Computed values

compound & space group & theory & result \\
\hline
monoclinic K$_5$NaCe$_2$S$_6$O$_{24}$ & C2/m & r2SCAN+U & average on-site force constant of K 43 N/m; average on-site force constant of Na 57 N/m; average on-site force constant of Ce 180 N/m; average on-site force constant of S 1237 N/m; average on-site force constant of O 355 N/m \\
rhombohedral Ti$_7$MnSr$_7$BaO$_{24}$ & R3m & r2SCAN+U & average on-site force constant of Ba 162 N/m; average on-site force constant of Sr 98 N/m; average on-site force constant of Mn 388 N/m; average on-site force constant of Ti 319 N/m; average on-site force constant of O 175 N/m \\